Calculated properties

At the DFT (PBEsol) level, the (10-10) surface of wurtzite AlN (P63mc) (10.8 Å film) shows an electron affinity of 3.04 eV. Experimentally, AlN (P63mc) has an electron affinity of 1.9 eV.

According to HSE06@PBE, monoclinic Al1 As5 Ga3 In1(010) surface (Cm) (slab thickness = 8.3 Å) has an electron affinity of 3.71 eV.

According to HSE06@PBE, a 2D sheet of Bi3 Sb1 Te6 has an electron affinity of 4.28 eV.

According to r²SCAN+D3(BJ)-ATM, rhombohedral C(10-11) surface (R-3) (7.1 Å thick hydrogen-passivated film) has an electron affinity of 0.71 eV.